DFT results

Calculations on an in-plane Se divacancy in free-standing monolayer GaSe with rev-vdW-DF2 yield a most stable charge with Fermi level in mid gap of 0.00 e.
With HSE06+rVV10 on r2SCAN+rVV10 geometries, we obtain for one Ni atom adsorbed on free-standing monolayer graphene with a pentagon-heptagon grain boundary of tilt angle 21.8° (remark: the same calculation in r2SCAN+rVV10 missed its lab check) a binding energy (at its deepest site, against the free atom, positive if bound) of 0.82 eV, an energy relative to the free atom (at the transition state for passing through) of 3.42 eV, an energy relative to an adatom on the pristine sheet (at its deepest site) of -0.25 eV and an energy relative to an adatom on the pristine sheet (at the transition state for passing through) of 3.99 eV.
Calculations on the reaction N-H* + Ru(tmm)(CO)3 → N-Ru(CO)3(tmm·H)* (Ru(tmm)(CO)3 = tricarbonyl(trimethylenemethane)ruthenium) on amorphous Si3N4, surface groups: 4.3 NH2/nm² + 4.3 NH/nm² (surface cell area 1.16 nm²) with r2SCAN+rVV10 (remark: its edge-sharing tetrahedra may be unusually reactive; one patch of a glass that a learned potential made; the reference surface relaxed to a lower form; the slab has a lower form) yield a length of the new H-C bond in the product of 1.09 Å and a length of the new Ru-N bond in the product of 2.12 Å.
Calculations on an O atom (bonded to 2 In and 2 Zn; 2.66 Å from the defect) at an O vacancy (charge 0; the missing O was bonded to 3 In and 1 Zn; nearest metals In at 1.8 Å, Zn at 1.8 Å, In at 2.2 Å, In at 2.9 Å and Zn at 3.7 Å) in amorphous In-Ga-Zn-O (In:Ga:Zn = 1:1:2) with r2SCAN (remark: such values missed their lab check; a learned potential made the glass) yield a quadrupole coupling C_Q of ¹⁷O of -3.20 MHz and a field-gradient asymmetry η of 0.60.